Crystal; Case; Theory; Remark; Result
interstitial carbon near the Si(001)/SiO2 interface (model 2); 1.3 Å from interface 1 into the Si, q = +1: bonded to 3 Si, q = -2: bonded to 3 Si; r2SCAN meta-GGA; "one site in one model; shallow levels aren't counted"; stable charge across the gap of Si 0.00 e
oxygen vacancy with added hydrogen near the interface between HfO2 and (001) silicon; 2.7 Å from the upper (001) face of Si, interface 1, into amorphous HfO2; HISS; "one site in one model; shallow levels aren't counted; the passivant doesn't stay bonded at the defect; a nearby site is lower; a lower state of another sort isn't counted; includes a wider rearrangement of the stack; its depth differs with its charge"; "stable charge with the Fermi level at the VBM of Si 3 e; stable charge with the Fermi level at the CBM of Si 1 e"